Calculated properties

- CuMoO2 (R-3m): r2SCAN+U stabilization energy of the most stable spin configuration found, collinear or not, relative to the trial's own configuration 0.0 meV per magnetic atom, stabilisation energy of non-collinear magnetic order at fixed crystal structure 1.4 meV per magnetic atom, energy lowering from the most stable collinear to a non-collinear spin structure 0.0 meV per magnetic atom, energy gain of noncoplanar order over the lowest coplanar or collinear state 0.0 meV per magnetic atom, stabilization energy of the lowest collinear or noncollinear state relative to the ferromagnet 38 meV per magnetic atom, net magnetization after relaxing the spin orientations 0.00 T
- ZrTa2O6 (P2_1/c): HSE06 mean atomic volume 12.1 A^3/atom
- NiPd11Tl4H3 (Pmmm), double counting: fixed, bands: r2scan, kelvin: 600: r2SCAN+DMFT at 600 K with a fixed double counting, paramagnetic charge gap of the paramagnetic DMFT solution 0.0 eV
- MgCoC (P3m1): r2SCAN calculated density 3.81 g/cc, E_hull (compound itself excluded from the hull) 62 meV/atom, atomisation energy per atom 4.62 eV/atom, Fermi-level density of states 0.46 per eV per atom
- SrSc2TiS6 (C2/m): r2SCAN mean atomic volume 24.2 A^3/atom
- La2O2Se (I4/mmm): r2SCAN+rVV10 E_f -3.43 eV/atom
- Y3CuTe5 (Cmcm): r2SCAN mean linear thermal expansion coefficient at 300 K within the full quasi-harmonic approximation (r2SCAN) 14.9 ppm/°C, percentage of the positive CTE contribution offset by negative-Grüneisen modes at 300 K (r2SCAN) 0.00 %
- InTe2 (Pmma): r2SCAN+rVV10 E_f -0.33 eV/atom